According to r2SCAN, a Ga atom (neighbours O at 1.78, 1.84, 1.85 and 1.86 Å; nearest metal Ga at 2.80 Å; 2.35 Å from the defect) at an O vacancy (charge +2; the missing O was bonded to 3 Ga; nearest metals Ga at 2.2 Å, Ga at 2.4 Å, Ga at 2.7 Å, Ga at 3.4 Å and Ga at 3.5 Å) in Ga2O3 with an amorphous structure (remark: such values missed their lab check; a learned potential made the glass; the sign means little, as η is near 1) has a gallium-71 quadrupolar coupling C_Q of 18.7 MHz and a quadrupolar asymmetry of 0.89.

According to HSE06 on r2SCAN geometries, a Ga atom (bonded to 4 O at 1.81 to 1.91 Å) in InGaZnO4 with an amorphous structure (defect-free, melt-quenched sample 1) (remark: such values missed their lab check; a learned potential made the glass) has a gallium-71 quadrupolar coupling C_Q of 13.5 MHz.

At the r2SCAN level, a Ga atom (bonded to 4 O at 1.83 to 1.88 Å) in amorphous 4:1:1 indium-gallium-zinc oxide (defect-free, melt-quenched sample 2) (remark: such values missed their lab check; a learned potential made the glass) shows a gallium-71 quadrupolar coupling C_Q of 11.5 MHz and a quadrupolar asymmetry of 0.63.

At the LAK on r2SCAN geometries level, a Ga atom (bonded to 4 O; 3.63 Å from the defect) at interstitial H (charge -1; as H on metal; nearest metals Ga at 1.6 Å, Zn at 1.7 Å, Ga at 2.5 Å, Ga at 3.0 Å and In at 3.0 Å) in amorphous 2:3:1 indium-gallium-zinc oxide (remark: such values missed their lab check; a learned potential made the glass; usually not the lowest form at this charge; includes a lasting rearrangement of the glass) shows a gallium-71 quadrupolar coupling C_Q of -13.4 MHz.

At the HSE06 on r2SCAN geometries level, a Ga atom (bonded to 4 O; 2.31 Å from the defect) at interstitial H (charge -1; as a hydroxyl; nearest metals Ga at 2.3 Å, In at 2.5 Å, In at 2.8 Å, In at 3.1 Å and In at 3.4 Å) in amorphous indium-gallium oxide (1:1 In:Ga) (remark: such values missed their lab check; a learned potential made the glass; metals trap two of the electrons, and in HSE06 such forms are almost never as stable as charge +1; includes a lasting rearrangement of the glass) shows a gallium-71 quadrupolar coupling C_Q of 14.0 MHz.

At the LAK on r2SCAN geometries level, a Ga atom (bonded to 4 O; to 5 O without the defect; 2.14 Å from the defect) at an O vacancy holding one H (charge +1; as H on metal; the missing O was bonded to 1 In and 2 Ga; nearest metals Ga at 2.1 Å, Ga at 2.4 Å, In at 2.7 Å, Zn at 3.2 Å and Zn at 3.2 Å) in amorphous In-Ga-Zn oxide (In:Ga:Zn = 2:1:2) (remark: such values missed their lab check; a learned potential made the glass) shows a gallium-71 quadrupolar coupling C_Q of 14.8 MHz.

At the LAK on r2SCAN geometries level, a Ga atom (bonded to 4 O; 3.89 Å from the defect) (the lower in coupling of 2 such) at an O vacancy holding two H (charge 0; as two H on metals; the missing O was bonded to 4 In; nearest metals In at 1.9 Å, In at 2.2 Å, In at 2.4 Å, In at 2.4 Å and Ga at 3.4 Å) in amorphous 3:1:2 indium-gallium-zinc oxide (remark: such values missed their lab check; a learned potential made the glass) shows a gallium-71 quadrupolar coupling C_Q of -12.7 MHz.

According to r2SCAN, a Ga atom (neighbours O at 1.81, 1.84 and 1.85 Å; H at 1.63 Å; nearest metal Zn at 2.79 Å; 1.63 Å from the defect) at an O vacancy holding one H (charge +1; as H on metal; the missing O was bonded to 1 In, 1 Ga and 1 Zn; nearest metals Ga at 1.8 Å, In at 2.1 Å, Zn at 2.4 Å, In at 3.2 Å and Zn at 3.3 Å) in amorphous 4:2:3 indium-gallium-zinc oxide (remark: such values missed their lab check; a learned potential made the glass) has a gallium-71 quadrupolar coupling C_Q of -11.3 MHz and a quadrupolar asymmetry of 0.40.

At the LAK on r2SCAN geometries level, a Ga atom (bonded to 4 O; 3.14 Å from the defect) at interstitial H (charge +1; as a hydroxyl; nearest metals Zn at 2.4 Å, Ga at 2.5 Å, In at 2.7 Å, Zn at 2.8 Å and Ga at 3.1 Å) in amorphous In-Ga-Zn oxide (In:Ga:Zn = 2:1:1) (remark: such values missed their lab check; a learned potential made the glass; the sign means little, as η is near 1) shows a gallium-71 quadrupolar coupling C_Q of -19.3 MHz.